formula & space group & method & volume per atom [Å³/atom] \\
\hline
tetragonal Cd$_{2}$SiO$_{4}$ & I-42d & MACE-MPA-0 (machine-learned potential) & 14.3 \\